Within HSEsol, the tetragonal B2CS(110) surface (I-42d) (film thickness 7.3 Å) is found to have a conduction band minimum below the vacuum level of 4.11 eV.
Within r2SCAN+rVV10, the orthorhombic ZrP2O7(001) surface (Pnnm) (film thickness 5.4 Å) is found to have a conduction band minimum below the vacuum level of 4.70 eV.
The (001) surface of Na3Ca2TaO6 (Fddd) (4.9 Å film) was studied in PBEsol, where its conduction band minimum below the vacuum level equals 1.26 eV.
Within TASK, a sheet of Hf2ZrSe4Te2 (Cm) (2 layers) (remark: doubtful) is found to have a conduction band minimum below the vacuum level of 4.51 eV.
A Ti atom occupying an In lattice site (Ti_{In}) in a sheet of InSbSe3 (1 in every 4 substituted) was studied in HISS (remark: doubtful), where its conduction band minimum below the vacuum level equals 4.86 eV.
Within HISS+SOC, the trigonal In2Ga4As3Sb3(10-10) surface (P31m) (film thickness 12.7 Å) is found to have a conduction band minimum below the vacuum level of 3.78 eV.
Within v2-sregTM, the (101) surface of PdSe (P42/mmc) (9.5 Å film) is found to have a conduction band minimum below the vacuum level of 5.24 eV.
A (100)-oriented slab of Ba2OHI (≈12-Å-thick layer with the outermost Ba substituted by Ca, indices in the ordered crystal's lattice basis) was studied in r2SCAN, where its conduction band minimum below the vacuum level equals 1.63 eV.